Crystal; System; Theory; Remark; Result
CH3CH2I* → CH2CH2I* + H* on Ru(0001) precovered with 9.8 CO/nm²; surface cell area 1.02 nm²; harmonic transition-state theory on RPBE//rev-vdW-DF2; "an adsorbed state may be short-lived; only an estimate, as no saddle converged; further bonds break past the saddle"; log10 of the backward rate constant in s⁻¹ (300 °C, per site at unit coverages) 10.1
CH3OH* → CH3* + OH* on N(CH3)2/Mo(110) (N(CH3)2 precoverage = 4.5 nm⁻²); surface cell area 1.12 nm²; harmonic transition-state theory on RPBE//rev-vdW-DF2; "the layer rearranges into a higher form than its reference, and a lower one may exist; only an estimate, as no saddle converged"; "log10 of the backward rate constant in s⁻¹ (300 °C, per site at unit coverages) -3.6; log10 of the reaction probability per collision from the gas (300 °C, if the layer doesn't block it) -16.1"
reaction Cu(P(CH3)3)(acac)* → Cu(P(CH3)3)* + acac* on Al-terminated θ-CuAl2(001) precovered with 10.9 Al per nm²; 1.83 nm² cell, acac: acetylacetonate; harmonic transition-state theory on r2SCAN+rVV10//rev-vdW-DF2; "the same calculation in rev-vdW-DF2 missed its lab check on clean surfaces' barriers; the surface itself rearranges; the layer rearranges into a higher form than its reference, and a lower one may exist; the saddle has no imaginary mode on a rigid slab; an earlier saddle may be higher"; log10 of the backward rate constant in s⁻¹ (300 °C, per site at unit coverages) -2.0
the reaction Ir(C2H4)2(Cp)* → Ir(cyclo[CCHCHCHCH])(C2H4)2* + H* on Ir(111); -; harmonic transition-state theory on optB88-vdW//rev-vdW-DF2; "the same calculation in rev-vdW-DF2 missed its lab check on barriers; an adsorbate's ring lies on the surface, and has nearly left its metal; the barrier may be too low, as DFT didn't follow the whole path; no saddle, as the path falls straight to the products"; log10 of the backward rate constant in s⁻¹ (300 °C, per site at unit coverages) -10.4